With r²SCAN+rVV10, we obtain for the antipolar Pbca phase of ZrO2 with Bi substituted on 18.8% of the cation sites and 4.69% of the O sites vacant for charge compensation (stress-free, one quasi-random Zr26Bi6O61 cell) an effective coordination number of bismuth of 5.4, an average first-shell bond length of Bi of 2.282 Å, an effective coordination number of zirconium of 6.5, an average first-shell bond length of Zr of 2.144 Å, an effective coordination number of oxygen of 3.2 and an average first-shell bond length of O of 2.155 Å. With r²SCAN+rVV10, we obtain for Bi/Li-substituted SrTiO3 in the perovskite structure (1 Sr-site Bi and 1 Sr-site Li per 8 f.u.) (lowest arrangement found, stress-free, space group P4mm) (remark: not checked against measurements) a Bi effective coordination number of 4.4, a maximum displacement d_max of Bi from its ideal site of 0.51 Å, an average bond length dav of Li of 2.075 Å, a shortest Li bond length of 2.074 Å, a Li effective coordination number of 4 and a maximum displacement d_max of Li from its ideal site of 1.07 Å. Calculations on anatase TiO2 with 1 Bi for Ti and 1 F for O in 8 formula units (lowest arrangement found, stress-free, space group Cm) with r²SCAN+rVV10 (remark: not checked against measurements; functionals give different space groups) yield a Bi effective coordination number of 5.6, a maximum displacement d_max of Bi from its ideal site of 0.07 Å, a maximum displacement d_max of O from its ideal site of 0.55 Å and a maximum displacement d_max of F from its ideal site of 0.79 Å.